Calculated properties

When ordered K₀.₅Li₀.₅NbO₃ [#146] is calculated with SevenNet-0 (machine-learned potential), the volume per atom is 13.2 Å³ per atom.

We ran PET-OMat-S (machine-learned potential) on the Cu-Mn compound Cu₃Mn [#47] (+3% (001) biaxial strain) (remark: doubtful: it relaxed to a cell whose proportions differ from the given one's by over 8%) and found that its volume per atom is 12.8 Å³ per atom.

We ran DFT (LDA) on ordered Hf₀.₅Ti₀.₅TaNbC₃ [#156] (uniaxial [0001] strain of +1.2%) and found that its volume per atom is 10.9 Å³ per atom.

We ran Stillinger-Weber (force field) on ordered Hg₀.₅Zn₀.₅S [#156] (uniaxial [112̄0] strain of +3%) and found that its volume per atom is 22.5 Å³ per atom.